First-principles data

| Formula | Space group | Functional | Mean electron mass [m_e] |
|---|---|---|---|
| Sr5Bi2OS | P4/mmm | TASK | 0.29 |